Calculated properties

WC gives the Co2ZrSi2(100) surface in I4/mmm (5.6 Å film) (remark: doubtful: it includes the strain energy of another functional's geometry) a surface energy σ of 2.97 J m⁻². PBEsol gives the ordered Mg0.5Zn0.5O(11-20) surface in P3m1 (6.5 Å film) a surface energy σ of 1.22 J m⁻². SevenNet-l3i5 (machine-learned potential) gives the (11-20) surface of TiTaC2 in R-3m (7.7 Å film) a surface energy σ of 3.03 J m⁻². PBE predicts that the (010) surface of ZnSiS3 in Cc (5.6 Å film) (remark: doubtful: it includes the strain energy of another functional's geometry) has a surface energy σ of 0.40 J m⁻². PBEsol predicts that the NbNiAl2(100) surface in I-4m2 (5.7 Å film) has a surface energy σ of 2.09 J m⁻². r2SCAN gives the hexagonal La2O3(11-20) surface (7.8 Å film) a surface energy σ of 1.11 J m⁻². PBE gives the InScZnO4(11-20) surface in R3m (8.5 Å film) (remark: doubtful: it includes the strain energy of another functional's geometry) a surface energy σ of 1.12 J m⁻². PBEsol gives the PdNiSi2(100) surface in P2_1 (9.0 Å film) a surface energy σ of 1.12 J m⁻². LDA predicts that the Li3Zn2SbO6(010) surface in C2/m (9.0 Å film) has a surface energy σ of 1.20 J m⁻². RPBE predicts that the PtSTe(11-20) surface in P3m1 (9.6 Å film) (remark: doubtful: it includes the strain energy of another functional's geometry) has a surface energy σ of 0.62 J m⁻². PBEsol predicts that the ordered Cd0.2Zn0.8Se0.6Te0.4(11-20) surface in R3m (4.2 Å film) has a surface energy σ of 0.23 J m⁻². PET-OMAD-S (machine-learned potential) gives the HfNbCN(11-20) surface in R3m (4.8 Å film) a surface energy σ of 3.16 J m⁻². r²SCAN+SOC predicts that the IrPtGeSi(010) surface in Pmc2_1 (6.1 Å film) (remark: doubtful: it includes the strain energy of another functional's geometry) has a surface energy σ of 2.04 J m⁻². PBE gives the (110) surface of TiWSi4 in F222 (4.0 Å film) (remark: doubtful: it includes the strain energy of another functional's geometry) a surface energy σ of 1.92 J m⁻². As measured, the (110) surface of GaAs (F-43m) has a surface energy of 0.76 J/m² (single crystal, (110) face, double cantilever beam). r2SCAN gives the (110) surface of zinc-blende GaAs in F-43m (12.1 Å film) a surface energy σ of 0.72 J m⁻². r2SCAN predicts that the ordered Na0.5Li0.5Cl(11-20) surface in R-3m (9.4 Å film) has a surface energy σ of 0.36 J m⁻². r2SCAN predicts that the wurtzite CdTe(11-20) surface (13.8 Å film) has a surface energy σ of 0.24 J m⁻². PBE gives the half-Heusler HfNiSi(110) surface (10.1 Å film) (remark: doubtful: it includes the strain energy of another functional's geometry) a surface energy σ of 2.31 J m⁻². PBEsol gives the TaWGe2Si2(100) surface in C2/m (16.4 Å film) (remark: doubtful: it includes the strain energy of another functional's geometry) a surface energy σ of 1.99 J m⁻². PBE predicts that the (110) surface of Fe5PtNi4 in Pmmm (8.4 Å film) has a surface energy σ of 2.00 J m⁻². revPBE gives the ilmenite CdTiO3(10-11) surface (13.0 Å film) (remark: doubtful: it includes the strain energy of another functional's geometry) a surface energy σ of 0.89 J m⁻². PET-OMat-S (machine-learned potential) predicts that the FeCo4(001) surface in C2/m (5.3 Å film) has a surface energy σ of 2.59 J m⁻². revPBE+D3(BJ) predicts that the monoclinic InGaO3(100) surface (19.4 Å film) (remark: doubtful: it includes the strain energy of another functional's geometry) has a surface energy σ of 0.75 J m⁻². PET-OMat-S (machine-learned potential) gives the chalcopyrite LiInTe2(110) surface (13.8 Å film) a surface energy σ of 0.28 J m⁻².